Calculated properties

- La_Zr–V_O complex at the 180° (010) domain wall in orthorhombic Pca2_1 ZrO₂, Pbca-type DW (tetragonal-mode reversal, no polar-layer shift), charge state +1, complex at (0, 0, 0) and (-0.25, -0.25, 0.25) of the nonpolar parent, 3-coordinate O site, 54 Å² of DW per complex: r²SCAN+rVV10 (remark: the defect changes its form as the wall passes) shortest bond of La (in its preferred domain) 2.27 Å, Bader charge of La (in its preferred domain) 2.12 e